DFT results

- amorphous In-Ga-Zn oxide (In:Ga:Zn = 1:1:2), Ga atom (bonded to 4 O; 2.98 Å from the defect) at an O vacancy (charge +2; the missing O was bonded to 1 Ga and 2 Zn; nearest metals Zn at 2.4 Å, Zn at 2.5 Å, Ga at 3.0 Å, Zn at 3.6 Å and Zn at 3.6 Å): DFT-r2SCAN (remark: not checked against measurements; a learned potential made the glass; without the cell's charged background, about 0.2 eV higher per unit of positive charge; with the core hole its sign may differ) initial-state Ga 1s core-level binding energy shift relative to the Ga average in the defect-free film 0.43 eV, Ga 1s binding energy shift in the initial-state approximation, relative to the same atom without the defect 0.55 eV
- amorphous InGaZnO4, Ga atom (bonded to 4 O; 2.74 Å from the defect) at interstitial H (charge +1; as a hydroxyl; nearest metals Ga at 2.5 Å, Zn at 2.5 Å, Zn at 2.7 Å, Ga at 2.7 Å and Ga at 2.8 Å): DFT-r2SCAN (remark: not checked against measurements; a learned potential made the glass; includes a lasting rearrangement of the glass; without the cell's charged background, about 0.2 eV higher per unit of positive charge; with the core hole its sign may differ) initial-state Ga 1s core-level binding energy shift relative to the Ga average in the defect-free film 0.21 eV, Ga 1s binding energy shift in the initial-state approximation, relative to the same atom without the defect 0.18 eV
- amorphous Ga₂O₃, Ga atom (neighbours O at 1.79, 1.85, 1.90 and 1.93 Å; nearest metal Ga at 2.71 Å; 3.42 Å from the defect) at an O vacancy (charge +2; the missing O was bonded to 3 Ga; nearest metals Ga at 1.8 Å, Ga at 2.2 Å, Ga at 2.4 Å, Ga at 2.4 Å and Ga at 3.2 Å): DFT-r2SCAN (remark: not checked against measurements; a learned potential made the glass; includes a lasting rearrangement of the glass; without the cell's charged background, about 0.2 eV higher per unit of positive charge; with the core hole its sign may differ) initial-state Ga 1s core-level binding energy shift relative to the Ga average in the defect-free film 0.42 eV, Ga 1s binding energy shift in the initial-state approximation, relative to the same atom without the defect 0.36 eV
- a-InGaZnO (In:Ga:Zn = 1:4:1), Ga atom (bonded to 4 O; 3.35 Å from the defect) at an O vacancy holding two H (charge +2; as one H on metal and a hydroxyl; the missing O was bonded to 1 In and 2 Ga; nearest metals Ga at 1.6 Å, Ga at 2.0 Å, In at 2.6 Å, Ga at 3.2 Å and Ga at 3.3 Å): DFT-r2SCAN (remark: not checked against measurements; a learned potential made the glass; without the cell's charged background, about 0.2 eV higher per unit of positive charge; with the core hole its sign may differ) initial-state Ga 1s core-level binding energy shift relative to the Ga average in the defect-free film -0.28 eV, Ga 1s binding energy shift in the initial-state approximation, relative to the same atom without the defect 0.24 eV
- a-InGaZnO (In:Ga:Zn = 1:3:2), Ga atom (bonded to 4 O; 3.84 Å from the defect) at an O vacancy (charge +2; the missing O was bonded to 2 Ga and 1 Zn; nearest metals Ga at 2.3 Å, Zn at 2.7 Å, Ga at 3.2 Å, Ga at 3.4 Å and Zn at 3.5 Å): DFT-r2SCAN (remark: not checked against measurements; a learned potential made the glass; without the cell's charged background, about 0.2 eV higher per unit of positive charge; with the core hole its sign may differ) initial-state Ga 1s core-level binding energy shift relative to the Ga average in the defect-free film 0.15 eV, Ga 1s binding energy shift in the initial-state approximation, relative to the same atom without the defect 0.05 eV
- a-InGaZnO (In:Ga:Zn = 1:2:1), Ga atom (bonded to 4 O and 1 H; to 4 O without the defect; 1.95 Å from the defect) at an O vacancy holding two H (charge 0; as two H on metals; the missing O was bonded to 3 In; nearest metals In at 2.1 Å, In at 2.1 Å, In at 2.1 Å, Ga at 3.2 Å and Zn at 3.7 Å): DFT-r2SCAN (remark: not checked against measurements; a learned potential made the glass; with the core hole its sign may differ) initial-state Ga 1s core-level binding energy shift relative to the Ga average in the defect-free film 0.22 eV, Ga 1s binding energy shift in the initial-state approximation, relative to the same atom without the defect 0.10 eV
- In-Ga-O in the amorphous phase (In:Ga at. ratio 1:2), Ga atom (bonded to 4 O; 3.03 Å from the defect) at an O vacancy (charge +2; the missing O was bonded to 2 In and 1 Ga; nearest metals Ga at 2.1 Å, In at 2.4 Å, In at 2.7 Å, Ga at 3.0 Å and Ga at 3.4 Å): DFT-r2SCAN (remark: not checked against measurements; a learned potential made the glass; without the cell's charged background, about 0.2 eV higher per unit of positive charge; with the core hole its sign may differ) initial-state Ga 1s core-level binding energy shift relative to the Ga average in the defect-free film 0.20 eV, Ga 1s binding energy shift in the initial-state approximation, relative to the same atom without the defect 0.06 eV
- In-Ga-O in the amorphous phase (In:Ga at. ratio 2:1), Ga atom (bonded to 4 O; 3.62 Å from the defect) at an O vacancy (charge 0; the missing O was bonded to 1 In and 2 Ga; nearest metals In at 1.7 Å, Ga at 1.8 Å, Ga at 2.5 Å, Ga at 3.3 Å and In at 3.4 Å): DFT-r2SCAN (remark: not checked against measurements; a learned potential made the glass; includes a lasting rearrangement of the glass; with the core hole its sign may differ) initial-state Ga 1s core-level binding energy shift relative to the Ga average in the defect-free film -0.10 eV, Ga 1s binding energy shift in the initial-state approximation, relative to the same atom without the defect -0.18 eV
- amorphous In-Ga oxide (In:Ga = 1:1), Ga atom (bonded to 4 O; 3.78 Å from the defect) at an O vacancy (charge 0; the missing O was bonded to 1 In and 2 Ga; nearest metals Ga at 1.5 Å, Ga at 1.6 Å, In at 2.3 Å, In at 3.5 Å and Ga at 3.6 Å): DFT-r2SCAN (remark: not checked against measurements; a learned potential made the glass; includes a lasting rearrangement of the glass; with the core hole its sign may differ) initial-state Ga 1s core-level binding energy shift relative to the Ga average in the defect-free film 0.24 eV, Ga 1s binding energy shift in the initial-state approximation, relative to the same atom without the defect 0.07 eV
- Ga-Zn-O in the amorphous phase (Ga:Zn at. ratio 5:1), Ga atom (bonded to 4 O; 2.36 Å from the defect) at interstitial H (charge +1; as a hydroxyl; nearest metals Ga at 2.4 Å, Ga at 2.6 Å, Ga at 2.6 Å, Ga at 2.8 Å and Ga at 3.4 Å): DFT-r2SCAN (remark: not checked against measurements; a learned potential made the glass; includes a lasting rearrangement of the glass; without the cell's charged background, about 0.2 eV higher per unit of positive charge; with the core hole its sign may differ) initial-state Ga 1s core-level binding energy shift relative to the Ga average in the defect-free film 0.25 eV, Ga 1s binding energy shift in the initial-state approximation, relative to the same atom without the defect 0.07 eV
- In-Ga-O in the amorphous phase (In:Ga at. ratio 1:5), Ga atom (bonded to 4 O; 3.59 Å from the defect) at an O vacancy holding two H (charge 0; as two H on metals; the missing O was bonded to 3 Ga; nearest metals Ga at 2.0 Å, Ga at 2.0 Å, Ga at 2.5 Å, Ga at 3.2 Å and Ga at 3.6 Å): DFT-r2SCAN (remark: not checked against measurements; a learned potential made the glass; with the core hole its sign may differ) initial-state Ga 1s core-level binding energy shift relative to the Ga average in the defect-free film -0.21 eV, Ga 1s binding energy shift in the initial-state approximation, relative to the same atom without the defect -0.14 eV
- amorphous Ga-Zn oxide (Ga:Zn = 1:1), Ga atom (bonded to 4 O; 3.63 Å from the defect) at interstitial H (charge -1; as a hydroxyl; nearest metals Ga at 2.4 Å, Zn at 2.4 Å, Zn at 2.7 Å, Zn at 3.1 Å and Zn at 3.2 Å): DFT-r2SCAN (remark: not checked against measurements; a learned potential made the glass; metals trap two of the electrons, and in HSE06 such forms are almost never as stable as charge +1; includes a lasting rearrangement of the glass; without the cell's charged background, about 0.2 eV higher per unit of positive charge; with the core hole its sign may differ) initial-state Ga 1s core-level binding energy shift relative to the Ga average in the defect-free film -0.14 eV, Ga 1s binding energy shift in the initial-state approximation, relative to the same atom without the defect -0.23 eV